Simulation summary

| Formula | Case | Method | Remark | Result |
|---|---|---|---|---|
| a-In–Ga–Zn–O with cation ratio In:Ga:Zn = 2:2:1 | O atom (bonded to 1 In, 1 Ga and 1 Zn; 2.85 Å from the defect) at interstitial H (charge -1; as H on metal; nearest metals Ga at 1.7 Å, Zn at 1.7 Å, In at 3.0 Å, Ga at 3.0 Å and In at 3.2 Å) | r2SCAN | such values missed their lab check; a learned potential made the glass; usually not the lowest form at this charge; includes a lasting rearrangement of the glass; the sign means little, as η is near 1 | ¹⁷O quadrupolar coupling constant C_Q -4.91 MHz; EFG asymmetry parameter η 0.90 |
| amorphous InGaZnO4 (cooled at 270 K/ps) | O atom (bonded to 2 In and 1 Ga at 1.83 to 2.30 Å), defect-free, quenched sample 4 | LAK on r2SCAN geometries | such values missed their lab check; a learned potential made the glass | ¹⁷O quadrupolar coupling constant C_Q 5.05 MHz |
| a-In–Ga–Zn–O with cation ratio In:Ga:Zn = 1:3:2 | O atom (bonded to 1 In, 1 Ga and 1 Zn; 3.42 Å from the defect) at an O vacancy holding one H (charge -1; as H on metal; the missing O was bonded to 3 Ga; nearest metals Ga at 1.4 Å, In at 2.1 Å, Zn at 2.4 Å, Ga at 3.3 Å and Ga at 3.4 Å) | HSE06 on r2SCAN geometries | such values missed their lab check; a learned potential made the glass; metals trap two of the electrons, and in HSE06 such forms are almost never as stable as charge +1 | ¹⁷O quadrupolar coupling constant C_Q 4.36 MHz |
| In-Zn-O in the amorphous phase (In:Zn at. ratio 1:2) | O atom (bonded to 1 In and 3 Zn; 2.53 Å from the defect) at interstitial H (charge -1; as H on metal; nearest metals Zn at 1.7 Å, Zn at 1.7 Å, Zn at 1.8 Å, Zn at 2.8 Å and In at 3.2 Å) | r2SCAN | such values missed their lab check; a learned potential made the glass; it may ionize in a larger cell; usually not the lowest form at this charge | ¹⁷O quadrupolar coupling constant C_Q 2.52 MHz; EFG asymmetry parameter η 0.61 |
| amorphous In-Ga oxide (In:Ga = 1:2) | O atom (bonded to 2 In and 1 Ga; 2.68 Å from the defect) at an O vacancy (charge 0; the missing O was bonded to 1 In and 2 Ga; nearest metals Ga at 1.6 Å, Ga at 1.7 Å, In at 2.2 Å, In at 3.3 Å and Ga at 3.5 Å) | LAK on r2SCAN geometries | such values missed their lab check; a learned potential made the glass | ¹⁷O quadrupolar coupling constant C_Q 4.38 MHz |
| a-In–Ga–Zn–O with cation ratio In:Ga:Zn = 5:1:3 | O atom (bonded to 3 In and 1 Zn at 2.12 to 2.20 Å), melt-quench model no. 1, without defects | r2SCAN with semicore states | such values missed their lab check; a learned potential made the glass | ¹⁷O quadrupolar coupling constant C_Q 2.88 MHz |
| amorphous In-Ga-Zn oxide (In:Ga:Zn = 2:1:2) | O atom (bonded to 2 In, 1 Ga and 1 Zn; 3.92 Å from the defect) at interstitial H (charge -1; as H on metal; nearest metals Zn at 1.8 Å, In at 1.8 Å, Zn at 3.0 Å, Ga at 3.0 Å and In at 3.0 Å) | LAK on r2SCAN geometries | such values missed their lab check; a learned potential made the glass; usually not the lowest form at this charge; includes a lasting rearrangement of the glass; the sign means little, as η is near 1 | ¹⁷O quadrupolar coupling constant C_Q -2.50 MHz |
| a-In–Ga–Zn–O with cation ratio In:Ga:Zn = 1:2:1 | O atom (bonded to 2 Ga and 1 Zn at 1.84 to 1.99 Å), melt-quench model no. 1, without defects | LAK on r2SCAN geometries | such values missed their lab check; a learned potential made the glass | ¹⁷O quadrupolar coupling constant C_Q 4.83 MHz |
| a-In–Ga–Zn–O with cation ratio In:Ga:Zn = 3:1:2 | O atom (bonded to 3 In; to 3 In and 1 Zn without the defect; 2.82 Å from the defect) at interstitial H (charge -1; as H on metal; nearest metals In at 1.8 Å, In at 2.1 Å, Zn at 2.6 Å, Ga at 3.1 Å and In at 3.2 Å) | r2SCAN | such values missed their lab check; a learned potential made the glass; usually not the lowest form at this charge | ¹⁷O quadrupolar coupling constant C_Q 4.79 MHz; EFG asymmetry parameter η 0.50 |
| a-In–Ga–Zn–O with cation ratio In:Ga:Zn = 1:3:6 | O atom (bonded to 4 Zn at 1.91 to 2.08 Å), melt-quench model no. 1, without defects | r2SCAN | such values missed their lab check; a learned potential made the glass | ¹⁷O quadrupolar coupling constant C_Q 3.15 MHz; EFG asymmetry parameter η 0.34 |
| In-Ga-O in the amorphous phase (In:Ga at. ratio 1:1) | O atom (bonded to 4 In; 2.93 Å from the defect) at an O vacancy (charge 0; the missing O was bonded to 3 In and 1 Ga; nearest metals Ga at 1.8 Å, In at 1.8 Å, In at 2.2 Å, In at 2.5 Å and Ga at 3.3 Å) | HSE06 on r2SCAN geometries | such values missed their lab check; a learned potential made the glass | ¹⁷O quadrupolar coupling constant C_Q -3.12 MHz |
| a-In–Ga–Zn–O with cation ratio In:Ga:Zn = 2:3:1 | O atom (bonded to 1 In and 3 Ga; to 3 Ga without the defect; 3.13 Å from the defect) at interstitial H (charge -1; as a hydroxyl; nearest metals Ga at 2.5 Å, Ga at 2.6 Å, Ga at 2.6 Å, In at 2.9 Å and In at 2.9 Å) | LAK on r2SCAN geometries | such values missed their lab check; a learned potential made the glass; it may ionize in a larger cell; metals trap two of the electrons, and in HSE06 such forms are almost never as stable as charge +1 | ¹⁷O quadrupolar coupling constant C_Q 2.76 MHz |
| amorphous Ga-Zn oxide (Ga:Zn = 1:1) | O atom (bonded to 4 Zn; 2.76 Å from the defect) at interstitial H (charge -1; as H on metal; nearest metals Zn at 1.7 Å, Zn at 1.8 Å, Ga at 2.5 Å, Zn at 3.1 Å and Ga at 3.3 Å) | HSE06 on r2SCAN geometries | such values missed their lab check; a learned potential made the glass; usually not the lowest form at this charge | ¹⁷O quadrupolar coupling constant C_Q 1.11 MHz |
| amorphous Ga₂O₃ (a-Ga₂O₃) | O atom (neighbours Ga at 1.82 Å (which has 4 O), Ga at 1.84 Å (4 O), Ga at 2.04 Å (4 O); 2.53 Å from the defect) at an O vacancy holding two H (charge 0; as two H on metals; the missing O was bonded to 3 Ga; nearest metals Ga at 1.8 Å, Ga at 1.8 Å, Ga at 2.5 Å, Ga at 3.1 Å and Ga at 3.5 Å) | LAK on r2SCAN geometries | such values missed their lab check; a learned potential made the glass | ¹⁷O quadrupolar coupling constant C_Q 5.08 MHz; EFG asymmetry parameter η 0.78 |
| In-Ga-O in the amorphous phase (In:Ga at. ratio 2:1) | O atom (bonded to 2 In and 1 Ga; 3.65 Å from the defect) at an O vacancy (charge +2; the missing O was bonded to 1 In and 2 Ga; nearest metals Ga at 2.3 Å, Ga at 2.4 Å, In at 2.4 Å, Ga at 3.1 Å and Ga at 3.1 Å) | LAK on r2SCAN geometries | such values missed their lab check; a learned potential made the glass; the structure isn't a minimum in HSE06; includes a lasting rearrangement of the glass; the sign means little, as η is near 1 | ¹⁷O quadrupolar coupling constant C_Q 4.65 MHz |
| amorphous In-Ga-Zn oxide (In:Ga:Zn = 2:1:3) | O atom (bonded to 2 In and 1 Ga; 1.95 Å from the defect) at interstitial H (charge +1; as a hydroxyl; nearest metals Zn at 2.5 Å, Zn at 2.5 Å, In at 2.7 Å, Zn at 2.7 Å and In at 3.0 Å) | LAK on r2SCAN geometries | such values missed their lab check; a learned potential made the glass | ¹⁷O quadrupolar coupling constant C_Q 4.23 MHz |
| a-In–Ga–Zn–O with cation ratio In:Ga:Zn = 3:1:1 | O atom (bonded to 2 In, 1 Ga and 1 Zn at 1.91 to 2.32 Å), melt-quench model no. 1, without defects | HSE06 on r2SCAN geometries | such values missed their lab check; a learned potential made the glass | ¹⁷O quadrupolar coupling constant C_Q 2.79 MHz |
| a-In–Ga–Zn–O with cation ratio In:Ga:Zn = 1:4:1 | O atom (bonded to 1 In, 2 Ga and 1 Zn; 2.47 Å from the defect) at an O vacancy (charge +2; the missing O was bonded to 3 Ga; nearest metals Ga at 1.8 Å, Ga at 2.1 Å, Ga at 2.3 Å, In at 2.8 Å and Ga at 3.3 Å) | LAK on r2SCAN geometries | such values missed their lab check; a learned potential made the glass; includes a lasting rearrangement of the glass | ¹⁷O quadrupolar coupling constant C_Q 3.51 MHz |
| a-In–Ga–Zn–O with cation ratio In:Ga:Zn = 4:1:1 | O atom (neighbours Zn at 1.94 Å (which has 4 O), In at 2.09 Å (6 O), In at 2.11 Å (5 O); 2.63 Å from the defect) at interstitial H (charge -1; as H on metal; nearest metals In at 1.8 Å, In at 2.1 Å, Zn at 2.2 Å, Zn at 2.8 Å and Ga at 3.0 Å) | LAK on r2SCAN geometries | such values missed their lab check; a learned potential made the glass; the structure isn't a minimum in HSE06; usually not the lowest form at this charge | ¹⁷O quadrupolar coupling constant C_Q 3.56 MHz; EFG asymmetry parameter η 0.66 |
| amorphous Ga-Zn oxide (Ga:Zn = 1:2) | O atom (bonded to 3 Zn; 2.51 Å from the defect) at an O vacancy (charge +2; the missing O was bonded to 1 Ga and 3 Zn; nearest metals Ga at 2.1 Å, Zn at 2.2 Å, Zn at 2.4 Å, Zn at 3.1 Å and Zn at 3.1 Å) | LAK on r2SCAN geometries | such values missed their lab check; a learned potential made the glass | ¹⁷O quadrupolar coupling constant C_Q 4.15 MHz |
| a-In–Ga–Zn–O with cation ratio In:Ga:Zn = 4:2:3 | O atom (bonded to 3 In; 2.76 Å from the defect) at interstitial H (charge -1; as H on metal; nearest metals In at 1.8 Å, In at 2.1 Å, Zn at 2.5 Å, Ga at 2.5 Å and Zn at 3.2 Å) | LAK on r2SCAN geometries | such values missed their lab check; a learned potential made the glass; usually not the lowest form at this charge | ¹⁷O quadrupolar coupling constant C_Q 4.19 MHz |
| amorphous In-Zn oxide (In:Zn = 1:3) | O atom (bonded to 1 In and 3 Zn; 3.56 Å from the defect) at an O vacancy holding one H (charge +1; as H on metal; the missing O was bonded to 1 In and 3 Zn; nearest metals In at 1.9 Å, Zn at 2.0 Å, Zn at 2.0 Å, Zn at 2.3 Å and Zn at 3.4 Å) | r2SCAN | such values missed their lab check; a learned potential made the glass; includes a lasting rearrangement of the glass | ¹⁷O quadrupolar coupling constant C_Q 4.22 MHz; EFG asymmetry parameter η 0.38 |
| In-Zn-O in the amorphous phase (In:Zn at. ratio 5:1) | O atom (bonded to 1 In and 2 Zn at 1.87 to 2.07 Å), melt-quench model no. 2, without defects | r2SCAN | such values missed their lab check; a learned potential made the glass | ¹⁷O quadrupolar coupling constant C_Q 5.03 MHz; EFG asymmetry parameter η 0.06 |
| a-In–Ga–Zn–O with cation ratio In:Ga:Zn = 5:1:6 | O atom (bonded to 3 In and 1 Zn; 2.68 Å from the defect) at an O vacancy holding two H (charge +2; as one H on metal and a hydroxyl; the missing O was bonded to 1 In and 3 Zn; nearest metals Zn at 1.8 Å, In at 2.0 Å, Zn at 2.4 Å, Zn at 2.4 Å and In at 3.6 Å) | r2SCAN | such values missed their lab check; a learned potential made the glass; includes a lasting rearrangement of the glass | ¹⁷O quadrupolar coupling constant C_Q -1.59 MHz; EFG asymmetry parameter η 0.72 |
| amorphous In-Zn oxide (In:Zn = 1:1) | O atom (bonded to 2 In and 1 Zn; to 3 In and 1 Zn without the defect; 3.77 Å from the defect) at interstitial H (charge -1; as H on metal; nearest metals Zn at 1.6 Å, Zn at 1.8 Å, In at 2.6 Å, In at 2.8 Å and Zn at 3.2 Å) | HSE06 on r2SCAN geometries | such values missed their lab check; a learned potential made the glass; usually not the lowest form at this charge; includes a lasting rearrangement of the glass | ¹⁷O quadrupolar coupling constant C_Q -3.57 MHz |
| a-In–Ga–Zn–O with cation ratio In:Ga:Zn = 1:1:2 | O atom (bonded to 1 In, 1 Ga and 1 Zn; 2.86 Å from the defect) at an O vacancy holding one H (charge +1; as H on metal; the missing O was bonded to 2 Ga and 1 Zn; nearest metals Ga at 1.7 Å, Ga at 1.9 Å, Zn at 2.0 Å, In at 3.2 Å and Zn at 3.4 Å) | HSE06 on r2SCAN geometries | such values missed their lab check; a learned potential made the glass | ¹⁷O quadrupolar coupling constant C_Q 5.72 MHz |
| a-In–Ga–Zn–O with cation ratio In:Ga:Zn = 10:1:1 | O atom (bonded to 4 In; 3.94 Å from the defect) at an O vacancy holding one H (charge +1; as H on metal; the missing O was bonded to 4 In; nearest metals In at 2.0 Å, In at 2.3 Å, In at 2.6 Å, In at 2.7 Å and Ga at 3.4 Å) | r2SCAN | such values missed their lab check; a learned potential made the glass | ¹⁷O quadrupolar coupling constant C_Q 2.41 MHz; EFG asymmetry parameter η 0.84 |